First-principles data

PbSi₄C₄Sn [P3m1] by DFT (PBEsol) => formation energy from the elements 0.19 eV/atom
M'-GdTaO₄, (001) biaxial strain, ε = -2% by HSE06 hybrid DFT => frequency of the lowest Γ-point optical mode (negative values denote imaginary frequencies) 111.8 cm-1
BaZrCu [P4/nmm] by MACE-MPA-0 (machine-learned potential) (remark: doubtful: it relaxed to a cell whose proportions differ from the given one's by over 8%) => frequency of the lowest Γ-point optical mode (negative values denote imaginary frequencies) 62.43 cm-1
Ti₃Mo₃Ge₂Si [P6̄2m] by HSE06 hybrid DFT => formation energy from the elements -0.58 eV/atom
Mo₃Ni [Pm3̄n] by DFT (PBEsol) (remark: without LO-TO splitting) => ω_max(Γ) 300 cm-1
HfRuCoAl [F4̄3m] by SCAN => mean atomic volume 14.0 Å³ per atom
CClN [Pmmn] by QSGW => calculated lowest direct band-gap energy E_dir 10.32 eV
Pt3Pd3Ag3AlIn2 [Cmm2] by PET-OMat-S (machine-learned potential) => frequency of the lowest Γ-point optical mode (negative values denote imaginary frequencies) 70.15 cm-1